Computed values

When a neutral vacancy on the silicon sublattice (site 1 of 4) in SnSi7Ge8 (space group P-42m, tetragonal) (supercell size: 32 atoms) is calculated with GFN1-xTB (tight binding), the theoretical gap between filled and empty levels is 0.000 eV.
We ran DFT (PBEsol) on Sn substituting for Ge (site 2 of 7) in Y4Ge7 (space group P21) (1 in 28) and found that its theoretical gap between filled and empty levels is 0.000 eV.
We ran r2SCAN meta-GGA on a neutral vacancy on the silver sublattice (next to 1 O and 1 S) in Ag2In2SO3 (space group Pm, monoclinic) (supercell size: 32 atoms) and found that its theoretical gap between filled and empty levels is 0.000 eV.
When iron-site manganese in monoclinic sodium hexafluoroferrate (1/4 substitution) is calculated with HSE12s, the theoretical gap between filled and empty levels is 4.873 eV, the net spin moment of the cell is 19 μB and the largest spin moment on one atom is 4.346 μB.
When indium-site mercury (site 6 of 7) in In7GaAs6Sb2 (space group Pm, monoclinic) (1/14 substitution) is calculated with DFT (PBEsol), the theoretical gap between filled and empty levels is 0.000 eV.
We ran B3LYP on SrRu2O6 (space group P-31m) (remark: doubtful: the cells may be in different spin or electronic states, so their differences needn't come from the stated change) and found that its theoretical gap between filled and empty levels is 0.651 eV.
When MgNi2O4 (space group I41/amd, tetragonal) is calculated with DFT-LDA, the theoretical gap between filled and empty levels is 0.000 eV.
When oxygen-site carbon (next to 2 Zr) in K2NiF4-type Ba2ZrO4 (1/20 substitution) is calculated with DFT (PBEsol), the theoretical gap between filled and empty levels is 0.505 eV.
When cadmium-site gallium (site 1 of 7) in Cd7HgSe7Te (space group P3m1, trigonal) (1/21 substitution) is calculated with DFT (PBEsol), the theoretical gap between filled and empty levels is 0.000 eV.
When a neutral vacancy on the selenium sublattice (next to 1 Hf and 2 Zr) in Hf3ZrS4Se4 (space group P2/m, monoclinic) (supercell size: 24 atoms) is calculated with TM (remark: doubtful: the moment doesn't fit the electron count, so bands are partly filled on this k-mesh), the theoretical gap between filled and empty levels is 0.000 eV.
When oxygen-site selenium in Rb2IrO2F4 (space group C2/m, monoclinic) (1/8 substitution) is calculated with r2SCAN0, the theoretical gap between filled and empty levels is 2.719 eV, the net spin moment of the cell is 4 μB and the largest spin moment on one atom is 0.760 μB.
We ran HSE06 hybrid DFT on arsenic-site tellurium (site 2 of 2) in Ga5N2PAs2 (space group R3m, rhombohedral) (1/8 substitution) and found that its theoretical gap between filled and empty levels is 0.000 eV.
We ran vdW-DF3-opt2 on arsenic-site tin in Bi4As2Se3 (space group P-3m1, trigonal) (1/8 substitution) and found that its theoretical gap between filled and empty levels is 0.000 eV.
When Si31Cl (space group R3m) is calculated with B3PW91 (remark: doubtful: the moment doesn't fit the electron count, so bands are partly filled on this k-mesh), the theoretical gap between filled and empty levels is 0.000 eV and the largest spin moment on one atom is 0.055 μB.
We ran r2SCAN+D3(BJ)-ATM on Sb substituting for Sn (site 3 of 3) in TiSn3S6Se2 (space group P3m1) (1 in 12) (remark: doubtful: the moment doesn't fit the electron count, so bands are partly filled on this k-mesh) and found that its theoretical gap between filled and empty levels is 0.000 eV.
We ran WC on a neutral cadmium-on-mercury antisite defect (site 2 of 5) in CdHg5Te6 (space group Pm, monoclinic) (supercell size: 24 atoms) and found that its theoretical gap between filled and empty levels is 0.000 eV.
We ran PBEsol+U on chlorine-site sulfur (site 3 of 3) in a sheet of VNICl3 (16.7% S doping) and found that its theoretical gap between filled and empty levels is 0.000 eV.
We ran HISS on yttrium-site titanium in YScO4 (space group Cm, monoclinic) (12.5% Ti doping) and found that its theoretical gap between filled and empty levels is 4.103 eV, its net spin moment of the cell is 1 μB and its largest spin moment on one atom is 0.796 μB.
When a neutral vacancy on the carbon sublattice in RbCrC2O6 (space group R-3, rhombohedral) (supercell size: 40 atoms) is calculated with HSE06 hybrid DFT, the theoretical gap between filled and empty levels is 0.493 eV, the net spin moment of the cell is 8 μB and the largest spin moment on one atom is 2.631 μB.
When thallium-site lead in Rb2NaTlF6 (space group Fm-3m, cubic) (1/4 substitution) is calculated with HSE06 hybrid DFT, the theoretical gap between filled and empty levels is 1.423 eV, the net spin moment of the cell is 1 μB and the largest spin moment on one atom is 0.254 μB.
When copper-site tantalum in delafossite copper aluminum oxide (space group R-3m, rhombohedral) (25% Ta doping) is calculated with r2SCAN+D3(BJ)-ATM, the theoretical gap between filled and empty levels is 0.000 eV.
When gallium-site lead (site 1 of 4) in In4Ga4PSb7 (space group Pm, monoclinic) (1/8 substitution) is calculated with HSE06 hybrid DFT, the theoretical gap between filled and empty levels is 0.000 eV.
We ran HSE06 hybrid DFT on a neutral vacancy on the tin sublattice in SnSi11 (space group C222, orthorhombic) (supercell size: 48 atoms) and found that its theoretical gap between filled and empty levels is 0.000 eV.
We ran HSE06 hybrid DFT on In5As4Sb (space group Cm, monoclinic) and found that its theoretical gap between filled and empty levels is 0.091 eV.
When InGaPSb (space group Cm) is calculated with TM, the theoretical gap between filled and empty levels is 0.031 eV.
We ran r2SCANh on a neutral vacancy on the chromium sublattice in MgCr2Te4 (space group Fd-3m, cubic) (supercell size: 28 atoms) (remark: doubtful: the moment doesn't fit the electron count, so bands are partly filled on this k-mesh) and found that its theoretical gap between filled and empty levels is 0.000 eV, its net spin moment of the cell is 18.5 μB and its largest spin moment on one atom is 3.451 μB.
We ran r2SCAN+D3(BJ) on Cu8Zn4Sn4CSe15 (space group Cm, monoclinic) and found that its theoretical gap between filled and empty levels is 0.000 eV.
We ran DD-RSH-CAM on tungsten-site hafnium in tetragonal barium tungstate (1/4 substitution) and found that its theoretical gap between filled and empty levels is 4.038 eV, its net spin moment of the cell is 2 μB and its largest spin moment on one atom is 0.844 μB.
When nitrogen-site arsenic (site 3 of 4) in Sc5Al3N8 (space group R-3m, rhombohedral) (12.5% As doping) is calculated with DFT (PBEsol), the theoretical gap between filled and empty levels is 0.000 eV.
We ran DFT (PBEsol) on BaIrPdO6 (space group P312, trigonal) (remark: doubtful: the run may have ended in a false, metastable or unconverged electronic or spin state) and found that its theoretical gap between filled and empty levels is 0.000 eV.
We ran DFT (PBEsol) on zinc-site gold in ZnIn2GeN4 (space group I-42m, tetragonal) (1/4 substitution) and found that its theoretical gap between filled and empty levels is 0.000 eV.
When a neutral vacancy on the silver sublattice in Rb2AgCl7 (space group C2/m, monoclinic) (supercell size: 40 atoms) is calculated with HLE17, the theoretical gap between filled and empty levels is 0.000 eV.